First-principles data

Crystal & System & Functional & Remark & Result \\
\hline
indium zinc oxide (amorphous, 1 In per 2 Zn) & In atom (bonded to 5 O; to 6 O without the defect; 2.65 Å from the defect) at an O vacancy holding two H (charge +2; as one H on metal and a hydroxyl; the missing O was bonded to 2 In and 2 Zn; nearest metals Zn at 2.0 Å, In at 2.1 Å, In at 2.6 Å, Zn at 3.0 Å and Zn at 3.0 Å) & DFT (r2SCAN) & not checked against measurements; a learned potential made the glass; without the cell's charged background, about 0.2 eV higher per unit of positive charge; with the core hole its sign may differ & initial-state ΔBE(In 1s) vs. the In mean in the defect-free film 0.36 eV; In 1s binding energy shift in the initial-state approximation, relative to the same atom without the defect 0.36 eV \\
substitutional fluorine impurity (F_O) in amorphous InGaZnO$_{4}$ & mean over sites & HISS & a learned potential made the glass; not checked against measurements; some sites trap no further electrons; some of its traps are shallow in r2SCAN, and may ionise in a larger cell & E$_{CBM}$ - E(+/−) -0.54 eV \\
Si(100)-2×1 saturated with one OH and one H per dimer (OH groups aligned on one side of the row) & band of the antisymmetric C-H stretch of CH3 bonded to N (the higher in wavenumber of 2 such; 2 modes per cell) at the reacting site after the step O-H* + Hf(NEtMe)4 → O-Hf(NEtMe)3* + HNEtMe, 1.2 nm² cell & DFT-PBEsol & not checked against measurements; the product may have lower forms & infrared intensity per cell for polarization perpendicular to the surface 0.8 km/mol \\
reaction Mo(CH2CHCH2)Cp(CO)2(g) + 8 NH3(g) → Mo(s) + 8 HCN(g) + 2 CO(g) + 13 H2(g) & - & rev-vdW-DF2 & this method missed its lab check, putting depositions too far uphill & reaction energy without zero-point or thermal corrections 18.69 eV; reaction free energy ΔG(T = 200 °C, p$_{i}$ = 1 bar for each gas) 6.53 eV; reaction free energy ΔG(T = 300 °C, p$_{i}$ = 1 bar for each gas) 4.64 eV; reaction free energy ΔG(T = 400 °C, p$_{i}$ = 1 bar for each gas) 2.73 eV \\